First-principles data

Formula  System  Method  Remark  Result
Sn(NMe2)4 adsorbed on fluorinated wurtzite ZnO(10-10), with 11.9 F per nm²  coverage 0.75 per nm², intact  r²SCAN+rVV10  not checked against measurements; the surface is metastable, as it has a lower form; a bond of the surface opens  adsorption energy (negative if bound) -2.72 eV
Ru(0001) (clean surface)  reaction Hf(OtBu)4 → C16H35HfO4* + H* (by C-H scission; Hf(OtBu)4 = tetrakis(tert-butoxo)hafnium) at a full inhibitor layer of (dimethylamino)trimethylsilane (bound by SiMe3(NMe2) → SiC5H14N* + ½ H2; 1.9 per nm²), 1.57 nm² supercell  rev-vdW-DF2//r²SCAN+rVV10  not checked against measurements; the inhibitors move aside, over an unknown barrier  energy of the adsorbed products relative to the separated reactants -0.07 eV
regular zinc–oxygen bond near the interface of amorphous SiO₂ deposited on amorphous InGaZnO₄ (model 2)  0.1 Å into the amorphous SiO2 from interface 1, total charge 0, reaction: Zn-O + H2O → Zn-OH + H-O  HSE06 + transition-state theory with a kT/h prefactor  one path at one site in one model; not checked against measurements  log10 of the ZPE-corrected reverse rate constant in s⁻¹ at 125 °C 5.3; log10 of the ZPE-corrected reverse rate constant in s⁻¹ at 400 °C 8.6
gas-phase reaction ZrF4 → ZrF3 + F  -  r²SCAN+rVV10//PBE0-D3(BJ)  not checked against measurements  enthalpy of reaction at 298 K 653.9 kJ mol⁻¹
gaseous MoO2Cl(NH2)⁻  doublet, anion of: amidochlorodioxomolybdenum  ωB97X-D3(BJ)  a structure keeps a stray imaginary mode  nitrogen–molybdenum–oxygen angle 111 deg; θ_O-Mo-O 116 deg
single gas-phase pair of neutral K and Zn atoms  zero of energy at infinitely separated atoms, lowest electronic state obtained  scalar-relativistic LDA  not checked against measurements  interaction energy at a separation of 1.1 Å 55.58 eV; interaction energy at a separation of 1.2 Å 37.23 eV; interaction energy at a separation of 1.3 Å 25.22 eV; interaction energy at a separation of 1.4 Å 17.40 eV; interaction energy at a separation of 1.5 Å 12.28 eV; interaction energy at a separation of 1.6 Å 8.891 eV
an O vacancy with added 2 F near the interface of amorphous Al2O3 on amorphous In3GaZn2O8  2.6 Å into the amorphous In3GaZn2O8 from interface 1  HSE06  one site in one model; not checked against measurements  Eb (positive = bound) vs. 2 isolated interstitial F atoms 5.9 Å into a-In₃GaZn₂O₈, EF at the CBM of a-In₃GaZn₂O₈ 1.67 eV
P21/c-phase Hf₀.₅Zr₀.₅O₂ with 3.12% of cation sites Al, 3.12% of cation sites Y and 1.56% of O sites vacant to compensate charge  stress-free, Hf₁₅Zr₁₅AlYO₆₃ SQS supercell, one configuration  r²SCAN+rVV10  -  mass per unit volume 7.756 g/cm3; effective frequency of the polar phonons 344 cm^-1
adsorbate-free Mo(110) surface  ordered monolayer of the phosphonic acid C10H6F17O3P (R-PO(OH)2 → RPO3H* + ½ H2, R = 1H,1H,2H,2H-perfluorodecyl), 2.38 molecules/nm², 1 per cell  rev-vdW-DF2  this kind of calculation missed its lab check; such changes were mostly too negative  Φ_coated − Φ_uncoated -0.78 eV
the gas-phase insertion SiHCl3 + SiH2 → SiH2ClSiHCl2  -  r²SCAN-D4//ωB97X-D3(BJ)  the same calculation in ωB97M-V missed its lab check on activation energies  activation enthalpy ΔH‡ at 298 K for the singlet pathway from isolated reactants -41.1 kJ mol⁻¹
gaseous SbH2F  name: fluorodihydridoantimony  ωB97X-D3(BJ)  -  q_Hirshfeld(Sb) 0.39 e; Hirshfeld (stockholder) charge of each H atom -0.06 e; q_Hirshfeld(F) -0.28 e
transition state of the gas-phase reaction MoOCl4 + Si(OOH)(OSiH3)3 → MoO(OOSi(OSiH3)3)Cl3 + HCl  singlet path; second reactant: a molecular model of a hydroperoxide; surface modeled: silica  ωB97X-D3(BJ)  -  distance between the Mo and Cl atoms of the bond being broken 2.77 Å; Mayer bond order (MBO) of the Mo–Cl bond being broken 0.52; distance between the H and O atoms of the bond being broken 1.25 Å; Mayer bond order (MBO) of the H–O bond being broken 0.36; bond-forming Mo···O distance 2.11 Å; Mayer bond order of the incipient Mo···O bond 0.52